Task: estimate the DFT-PBE result for chalcopyrite copper aluminum diselenide(110) surface (5.9 Å slab) (remark: doubtful: it includes the strain energy of another functional's geometry).
Answer: specific surface energy 0.37 J m-2

Q: What does DFT (LDA) give for β-gallium oxide(001) surface (C2/m, no. 12) (16.8 Å slab)?
A: The specific surface energy is 1.46 J m-2.